Simulation summary

Compound; Space group; Method; DOS near EF (about ±0.2 eV) [states/eV per atom]; Average electron speed at the Fermi level [10⁵ m/s]
AuPdZn₂; Fm3̄m; LDA; 0.308; 11.63